With PBEsol, we obtain for a single Ag atom adsorbed on the Au(111) surface at a biaxial tensile strain of 1.5% (remark: the same calculation in r2SCAN+rVV10 missed its lab check on metal adatoms) an E_ads (vs. isolated atom, negative = bound) of -2.514 eV.

With ωB97M-V//ωB97X-D3(BJ), we obtain for the gas-phase abstraction Pt(CH3)2(cod) + O → Pt(cyclo[CH2CH2CHCHCH2CHCHCH])(CH3)2 + OH (cod: 1,5-cyclooctadiene) (remark: this method missed its lab check on activation energies) an enthalpy of activation at 298 K (triplet pathway, from separated reactants) of -29.5 kJ mol⁻¹.

Calculations on the second transition state in the aqueous cleavage of the Sn-O bond of Sn(OH)3-OSn(OH)3 (a cluster model of SnO2) by HF2⁻ with NH4⁺ (3 further explicit waters, etchant at 1 mol/L, its parts already together, a path on which the metal first binds the new group; at this point: Sn-F forms) with ωB97M-V/SMD//B3LYP-D4 yield a Wiberg bond order (WBO) of the tin–oxygen bond to the leaving group of 0.48, a partial charge on the central Sn from IAO population analysis of 2.00 e, an intrinsic atomic orbital (IAO) charge of the departing oxygen of -0.86 e and a Sn-F WBO (bond being formed) of 0.05.

With transition-state theory on HSE06-D3(BJ)//r²SCAN+rVV10, we obtain for the reaction O-Sn(tBu)(NMe2)2* + NH3 → O-Sn(tBu)(NH2)(NMe2)* + HNMe2 (co-reactant's ligand exchange; following O-H* + Sn(tBu)(NMe2)3 → O-Sn(tBu)(NMe2)2* + HNMe2; the grafted Sn is bonded to one O of the surface) on OH-terminated α-cristobalite SiO₂(101) with 4.9 OH nm⁻² as single silanols (1.63 nm² cell) (remark: r2SCAN+rVV10 missed its lab check on barriers; a lower path may exist) a decadic logarithm of the rate of passage over the barrier (s⁻¹ per empty site) starting from gas at 1 Torr and 100 °C of -3.2, a decadic logarithm of the rate of passage over the barrier (s⁻¹ per empty site) starting from gas at 1 Torr and 200 °C of -2.2, a decadic logarithm of the rate of passage over the barrier (s⁻¹ per empty site) starting from gas at 1 Torr and 300 °C of -1.5, a decadic logarithm of the rate of passage over the barrier (s⁻¹ per empty site) starting from gas at 1 Torr and 400 °C of -1.0, a lg(k/s⁻¹) for passage over the barrier from the adsorbed state at 100 °C of -0.9 and a lg(k/s⁻¹) for passage over the barrier from the adsorbed state at 200 °C of 1.8.

Calculations on gaseous CoMe(CO)2 (name: dicarbonyl(methyl)cobalt) with G0W0@ωB97X-D3(BJ)//ωB97X-D3(BJ) (remark: not checked against measurements) yield a binding energy of occupied level 7, counted from the highest, with levels of like energy grouped of 10.1 eV, a binding energy of occupied level 8, counted from the highest, with levels of like energy grouped of 10.2 eV, a binding energy of occupied level 9, counted from the highest, with levels of like energy grouped of 10.5 eV, a binding energy of occupied level 10, counted from the highest, with levels of like energy grouped of 11.0 eV, a binding energy of occupied level 11, counted from the highest, with levels of like energy grouped of 12.7 eV and a binding energy of occupied level 12, counted from the highest, with levels of like energy grouped of 12.8 eV.

Calculations on a Zn atom (bonded to 5 O; 3.87 Å from the defect) at an O vacancy holding two H (charge 0; as two H on metals; the missing O was bonded to 2 In and 2 Zn; nearest metals In at 2.0 Å, Zn at 2.1 Å, Zn at 2.2 Å, In at 2.9 Å and Ga at 3.1 Å) in a-InGaZnO (In:Ga:Zn = 1:1:4) with r2SCAN (remark: not checked against measurements; a learned potential made the glass; with the core hole its sign may differ) yield an initial-state contribution to the Zn 1s binding energy shift from the average over Zn atoms in the defect-free film of -0.33 eV and a Zn 1s binding energy shift in the initial-state approximation, relative to the same atom without the defect of 0.24 eV.

With r2SCAN, we obtain for a nearest-neighbor Y_Al–Zr_Al pair in sapphire (aluminium oxide) (in its lowest form at each charge) (remark: not checked against measurements) a (1+/0) charge transition level above the VBM of 5.21 eV, a dε(+1/0)/dP, referenced to the VBM of 14 meV/GPa and a pressure coefficient of EC − ε(+1/0) of 36 meV/GPa.

Calculations on a surface N atom (bonded to H and Si, and to Si of the adsorbate; donating an H bond to N; level with the adsorbate-free surface's top heavy atom) beside the adsorbed product of the step N-H* + SiI4 → N-SiI3* + HI on β-Si₃N₄ (0001) with surface densities of 6.0 nm⁻² for NH₂ and 6.0 nm⁻² for NH (coverage 0.67 per nm²) with r²SCAN ΔSCF on r²SCAN+rVV10 geometries (remark: its lab check passed, but had no case like this; the product may have lower forms) yield an EB(N 1s) (adsorbate-free surface E_vac = 0, calibrated to one experimental line) of 401.63 eV, a ΔEB(N 1s) relative to the substrate line of 1.21 eV, a N 1s initial-state shift vs. the substrate line of 1.12 eV and a final-state relaxation term in BE(N 1s) − BE(substrate N 1s) of 0.09 eV.

With r²SCAN+rVV10, we obtain for an individual nickel atom adsorbed on the (111) surface of silver under an equibiaxial compressive strain of 1.5% a shortest adatom–Ag bond length at the global-minimum site of 2.53 Å, a height h at the preferred adsorption site, above the top atom of the clean surface of 1.88 Å, a Bader partial charge at the energetically preferred site of 0.13 e, a magnitude of the Hirshfeld atomic spin population N↑ − N↓ of the adatom at the minimum-energy site of 1.10 μB and an energy in the hcp hollow less that in the fcc hollow of 0.008 eV.

Calculations on Pd on Ga's site in CuAu-I ordered InGaAs2 (P-4m2) (net spin 1 μB at charge 0 and 0 μB at charge -1) with HSE06 (remark: such barriers missed their lab check, and real ones can be far lower) yield a classical electron capture barrier at charge 0 from the configuration coordinate diagram of 0.06 eV, an Eb (Marcus), electron capture, q = 0 of 0.02 eV and a nonradiative hole capture barrier in the Marcus approximation, charge state -1 before capture of 0.11 eV.

Calculations on the reaction Hf(N(CH3)2)3Cp(g) + SiH3N(CH3)2(g) → HfSi(s) + CH3NCH2(g) + 4 C2H4(g) + 3 HCN(g) + 4 H2(g) with RPBE//rev-vdW-DF2 (remark: this method missed its lab check, putting depositions too far uphill) yield a ΔE_elec of reaction of 7.53 eV, a ΔG_rxn (200 °C, each gas at 1 bar) of -0.49 eV, a ΔG_rxn (300 °C, each gas at 1 bar) of -1.92 eV and a ΔG_rxn (400 °C, each gas at 1 bar) of -3.35 eV.

With ωB97M-V/SMD//B3LYP-D4 with 12 explicit outer waters and a learned potential's vibrations, we obtain for the aqueous conversion of [Bi(NO3)2(H2O)4]⁺ (dodecahedral, singlet, ligand bound by 4 O) to [Bi(NO3)2(H2O)6]⁺ (dodecahedral, singlet, ligand bound by 2 O) (balanced by liquid water; ligand, in any protonation state: nitrate) (remark: not checked against measurements; unsure by about 10 kJ/mol; a structure keeps a stray imaginary mode) a Gibbs energy change under standard-state conditions at 25 °C of 4.0 kJ mol⁻¹.

With PBEsol, we obtain for the band of the Hf-O stretch of OH bonded to Hf (one mode per cell) at the reacting site before the step O-H* + MoOCl4 → O-MoOCl3* + HCl on hydroxylated (1̄11) face of monoclinic-phase HfO₂ with singly coordinated OH at 2.3 nm⁻² and bridging OH at 2.3 nm⁻² (1.3 nm² cell) (remark: other bonds also changed, which the equation doesn't show) a mean bond distance of the stretching bonds of 2.049 Å.

Calculations on the band of the rock of CH3 bonded to Si (the 3rd highest in wavenumber of 3 such; one mode per cell) at the reacting site before the step SiMe3* → SiMe2* + Me* (earlier: SiMe3(NMe2) dissociates at its bond to NMe2) on clean Ir(111) surface (1.0 nm² cell) with rev-vdW-DF2 (remark: not checked against measurements) yield an out-of-plane IR intensity per cell of 0.0 km/mol.

With harmonic transition-state theory on optB88-vdW//rev-vdW-DF2, we obtain for the reaction AlCl* → Al* + Cl* on Al/Rh-terminated RhAl(110) precovered with 4.9 AlCl per nm² (1.01 nm² cell) (remark: the same calculation in rev-vdW-DF2 missed its lab check on clean surfaces' barriers; the barrier may be too high, as the path starts above the reactants' lowest state; any barrier to entering the layer is left out) a log10 of the reactive sticking probability at 300 °C, assuming no blocking by the layer of 0.0.

With LAK on r²SCAN geometries, we obtain for heavily lead-doped 4H-SiC (P6_3mc) with 1.56% carbon-site substitution (7.6×10²⁰ cm⁻³) (periodic array of neutral dopants, site beside 4 Si (hexagonal), at the undoped r2SCAN lattice, site symmetry 3m, no spin-orbit coupling) (remark: not checked against measurements; another form is close in energy, and other methods may prefer it) a theoretical mean in-gap impurity-band position ⟨EIB⟩ − E_VBM of 1.04 eV, a theoretical energy of the in-gap impurity band bottom with respect to the valence band edge of 0.84 eV, a theoretical highest energy of the in-gap dopant band relative to the VB edge of 1.35 eV, an occupancy of the in-gap impurity band of 100 %, an in-gap IB weight on Pb of 32 % and a weight of the in-gap impurity band on the neighbors of Pb of 22 %.

With r2SCAN, we obtain for O vacancy with 2 added H atoms near the amorphous HfO₂/amorphous SiO₂ interface (1.2 Å into the amorphous HfO2 from interface 1) (remark: one site in one model; a nearby site is lower; a lower state of another sort isn't counted; not checked against measurements) an EB (positive = exothermic binding) from 2 atomic H, same charge +1 on both sides of the reaction of 4.49 eV.

Calculations on an O atom (bonded to 1 Ga and 2 Zn; 3.18 Å from the defect) at interstitial H (charge -1; as H on metal; nearest metals Zn at 1.6 Å, Zn at 2.0 Å, Zn at 2.7 Å, Zn at 2.9 Å and Zn at 3.0 Å) in amorphous Ga-Zn mixed oxide with a molar Ga-to-Zn ratio of 1:2 with LAK on r²SCAN geometries (remark: such values missed their lab check; a learned potential made the glass; usually not the lowest form at this charge; includes a lasting rearrangement of the glass) yield a C_Q(¹⁷O) of 3.85 MHz.

Calculations on migration of the N atom deeper into Ru at its (101̄0) surface (the most weakly bound atom of an adsorbed layer of 4.3 N atoms/nm² (3 per cell), with the others left on the surface, from its most stable site on the surface to that up to 2.15 Å deep) with RPBE + harmonic transition-state theory on rescaled rev-vdW-DF2 geometries and vibrations (remark: not checked against measurements) yield a log₁₀ rate constant (s⁻¹) at 200 °C of -4.6, a log₁₀ rate constant (s⁻¹) at 300 °C of -1.6 and a log₁₀ rate constant (s⁻¹) at 400 °C of 0.6.

With DD-r²SCAN, we obtain for Sc_Ti in anatase (titania) (net spin 1 μB at charge 0 and 0 μB at charge -1) (remark: the same atoms are lower as another defect; from an extrapolated curve; such values missed their lab check) a ΔE_rel at q = 0, initial geometry q = -1 of 1.22 eV and a mean number of phonons emitted (Huang–Rhys factor) on relaxing in charge state 0 from the charge -1 geometry of 28.

With HSE06, we obtain for near-interface O vacancy in HfO₂/GaN(0001) (3.3 Å into the amorphous HfO2 from interface 1, the Ga face, (0001), of GaN against HfO2, at a site bonded to 4 Hf) (remark: one site in one model) a total spin magnetisation in charge state +1 of 1 μB, a d_min(Hf–Hf) across the vacancy, q = +1 of 3.31 Å and a maximum Hirshfeld spin moment on a single atom (Hf), charge state +1 of 0.22 μB.

With HSE06 on r²SCAN+rVV10 geometries, we obtain for Pca2₁ HfO₂ with La on 3.12% and V on 3.12% of the cation sites (stress-free, one quasi-random Hf30LaVO64 cell, uniform polarization reversal with oxygen crossing the cation planes, through Pbcm) (remark: not checked against measurements) a polarization switching barrier of 182.8 meV per formula unit.

Calculations on the breaking of the Si–O bond by an aqueous H₂F₃⁻ ion in a Si(NH₂)₂(OH)-OSiH₃ cluster representing silicon oxynitride (3 further explicit waters, etchant at 1 mol/L, associative path) with ωB97M-V/C-PCM//B3LYP-D4 (remark: this method missed its lab check) yield a free energy of adduct intermediate IM3 with respect to the isolated reactants at 25 °C of -77.6 kJ mol⁻¹, a TS4 Gibbs energy ΔG referenced to the separate reactants at 25 °C (Si–O bond rupture) of 15.7 kJ mol⁻¹ and a Gibbs free energy of the product complex relative to the separated reactants at 25 °C of -47.9 kJ mol⁻¹.

Calculations on wurtzite AlN with Mg on 16.7% of the cation sites and Ti on 16.7% of the cation sites ((0001) film at -3% biaxial strain, one quasi-random Al32Mg8Ti8N48 cell, uniform polarization reversal through the layered hexagonal structure) with r²SCAN+rVV10 yield a cell volume per cation at the saddle point of 18.89 Å^3, a ratio of lattice constants c/a at the transition state of 1.479 and a theoretical band gap (at the transition state) of 0.79 eV.

Calculations on RuSi (Pm-3m) (in tension along [221], other stresses relaxed) with PBEsol (remark: not checked against measurements; in r2SCAN an instability sets in before the peak) yield an ε_eng at peak tensile stress of 25 %.

Calculations on a Si atom (in C3H9Si; bonded to 3 C, and to O of the surface) of reacted SiMe3Cl (split into C3H9Si (on O) and Cl (on Zr)) on fluorinated m-ZrO₂(001) with 7.5 bridging F/nm² (coverage 0.93 per nm²) with r²SCAN ΔSCF on r²SCAN+rVV10 geometries (remark: its lab check passed, but had no case like this; other products may be lower) yield an EB(Si 2p3/2) (adsorbate-free surface E_vac = 0, calibrated to one experimental line) of 106.23 eV.

With optB88-vdW//rev-vdW-DF2, we obtain for the reaction Ni(PF3)3* → Ni(PF3)2* + PF3* on Al-terminated NiAl(100) (remark: this method puts whole depositions too far uphill) a reaction energy relative to isolated adsorbed species, without coadsorbate interactions of -2.33 eV.

With HSE06, we obtain for a nearest-neighbor Mg_Ga–Si_Ga pair in β-gallia (C2/m) (charge +1, spin 1/2, on the Ga site with 4 O at a mean 1.84 Å and the Ga site with 6 O at a mean 2.00 Å, about C1 symmetry, nucleus: Ga with 6 O at 1.94 to 2.09 Å, 2.09 Å from the atom with the most spin) (remark: the isotropic part lacks core polarization) a gallium-69 hyperfine parameter along the principal axis of weakest coupling of -43.1 MHz, an intermediate-magnitude principal value of the ⁶⁹Ga hyperfine tensor of -43.8 MHz and a principal value of A(⁶⁹Ga) with the greatest magnitude of -44.8 MHz.

Calculations on a substitutional vanadium impurity at the Ge site in rutile germanium oxide (P4₂/mnm) (in its lowest form at each charge) with r2SCAN (remark: the supercell may bias an open shell's anisotropy; not checked against measurements) yield a minimum principal component of the elastic dipole tensor, charge state -1, Fermi level at the valence band maximum (positive for expansion) of 3.6 eV, an intermediate principal component of the defect elastic dipole in charge state -1, Fermi energy at the valence-band maximum, positive for a defect that expands the host of 8.2 eV and a P_max(q = -1, EF = E_VBM), largest eigenvalue of the elastic dipole tensor (positive = expansion) of 10.2 eV.

Calculations on Ni_In in bixbyite indium sesquioxide (S6-symmetric In site, charge -1, 2 unpaired electrons, no free-carrier scattering, 1e20 defects/cm³, 300 K, relaxation-time approximation) with HSE06 (partly with r²SCAN force constants) + T-matrix and Boltzmann transport (remark: the same calculation in r2SCAN missed its lab check on dopants that give free carriers; the defect's scattering is probably a little low; leaves out scattering by the defect's spin or reorientation) yield a vibrational frequency below which modes carry 50% of the phonon heat flux of 1.5 THz and a mean free path below which phonons carry 50% of the heat of 120 nm.

With r2SCAN, we obtain for an In atom (bonded to 5 O; 2.70 Å from the defect) at an O vacancy holding one H (charge +1; as H on metal; the missing O was bonded to 3 In and 1 Zn; nearest metals In at 2.1 Å, In at 2.2 Å, Zn at 2.6 Å, In at 2.7 Å and Zn at 2.9 Å) in a-InGaZnO (In:Ga:Zn = 3:1:1) (remark: such values missed their lab check, which had only other elements; a learned potential made the glass) a ¹¹⁵In C_Q of -280 MHz and an electric field gradient asymmetry parameter of 0.25.

Calculations on the metathesis reaction TaF₅ + Ga(CH₃)₃ → Ta(CH₃)F₄ + Ga(CH₃)₂F in the gas phase with PBE0-D3(BJ)//ωB97X-D3(BJ) (remark: not checked against measurements) yield a H(products) − H(reactants) at 298 K of 33.3 kJ mol⁻¹.